First-principles data

Q: What does HSE06 give for ZnSnN2 [P31m]?
A: The theoretical minimum direct band gap is 0.72 eV and the theoretical band gap in the presence of spin-orbit coupling is 0.72 eV.